Q: What does r²SCAN+rVV10 give for the band of the antisymmetric C-H stretch of CH3 bonded to Al and Si (one mode per cell) at the reacting site after the step SiMe3(NMe2) → SiMe3* + NMe2* on bare AlN(10-10) (0.9 nm² surface cell) (remark: the product may have lower forms)?
A: The ⟨d⟩ of the stretching bonds is 1.104 Å and the bond-parallel Cartesian force constant k_∥ between the two bonded atoms is 27.8 eV/Å².

Task: estimate the GGA-PBEsol result for the band of the free O-H stretch of hydrogen-bonded OH2 bonded to Hf (3 modes per cell) on hydroxylated (-111)-oriented monoclinic HfO2 surface with 2.3 × 10¹⁴ terminal OH, 2.3 × 10¹⁴ bridging OH and 2.3 × 10¹⁴ H2O per cm² (1.3 nm² surface cell).
Answer: ⟨d⟩ of the stretching bonds 0.979 Å

Task: estimate the rev-vdW-DF2 result for the band of the antisymmetric Mo-O stretch of O bonded to Mo (one mode per cell) at the reacting site after the step C-H* + MoO2Cl2 → C-MoO2Cl* + HCl on H-passivated diamond(111) with a single H on each top-layer C (0.9 nm² surface cell) (remark: the product may have lower forms).
Answer: ⟨d⟩ of the stretching bonds 1.695 Å

Task: estimate the GGA-PBEsol result for the band of the antisymmetric N-H stretch of weakly hydrogen-bonded NH2 bonded to Si (one mode per cell) at the reacting site after the step N-H* + HfCp(NMe2)3 → N-Hf(C5H5)(NMe2)2* + HNMe2 on β-Si3N4(0001) covered with NH2 (6.0 nm⁻²) and NH (6.0 nm⁻²) (1.5 nm² surface cell) (remark: the product may have lower forms).
Answer: ⟨d⟩ of the stretching bonds 1.022 Å

Task: estimate the rev-vdW-DF2 result for the band of the antisymmetric N-C stretch of CH3 bonded to N (mixed with the rock of CH3 bonded to N; bend of OH bonded to Si; the lower in wavenumber of 2 such; one mode per cell) at the reacting site before the step O-Hf(C5H5)(NMe2)2* → O-HfH(C5H5)(NMe2)* + MeN=CH2 (earlier: HfCp(NMe2)3 binds at O-H and loses NMe2 as HNMe2) on α-cristobalite SiO2(101) with 4.9 single silanols per nm² (1.6 nm² cell).
Answer: ⟨d⟩ of the stretching bonds 1.467 Å

Q: What does GGA-PBEsol give for the band of the symmetric Ti-O stretch of O bonded to three Ti (the highest in wavenumber of 3 such; one mode per cell) on TiN(111), with a full layer of O in the places of the next N (0.9 nm² cell) (remark: an idealized termination)?
A: The ⟨d⟩ of the stretching bonds is 1.959 Å.

Q: What does r²SCAN+rVV10 give for the band of the Se-H stretch of SeH bonded to Si (one mode per cell) at the reacting site after the step H2Se(g) → SeH* + H* (at the two atoms of one dimer (bare Si and bare Si)) on otherwise chlorine-saturated 2×1 silicon (001) surface (2.4 nm² surface cell) (remark: the product may have lower forms)?
A: The ⟨d⟩ of the stretching bonds is 1.473 Å and the bond-parallel Cartesian force constant k_∥ between the two bonded atoms is 20.6 eV/Å².

Task: estimate the GGA-PBEsol result for the band of the S-H stretch of SH2 bonded to Zn (the 6th highest in wavenumber of 6 such; one mode per cell) on zinc-blende ZnS(110), with one H2S for each top Zn, a third of them split into SH and H (1.2 nm² cell).
Answer: ⟨d⟩ of the stretching bonds 1.424 Å